Simulation summary

## Co2CuGe3 [Pnma]
r2SCAN results
volume: 13.5 Å³/atom